intermetallic CoFe in No. 65, -2% biaxial strain in the (001) plane
functional: GGA-PBEsol
unit-cell parameter a: 2.733 angstrom
cell parameter along the b axis: 3.921 angstrom
cell parameter along the c axis: 4.012 angstrom
ρ: 8.865 g/cm3
average nearest-neighbor distance: 2.390 angstrom
d_min(Co–first shell): 2.390 angstrom
lab value: unstrained CoFe (wairauite, Pm-3m): density 8.2 g/cm³

intermetallic PtAl3 in No. 12
functional: GGA-PBE
mean atomic volume: 16 Å³/atom

tungsten molybdenum nitride (WMoN2) in No. 194
functional: GGA-PBEsol
heat of formation: -0.5 eV per atom

thallium rubidium bismuth iodide (Tl2RbBiI6) in No. 225
functional: SevenNet-0 (machine-learned potential)
heat of formation: -0.7 eV per atom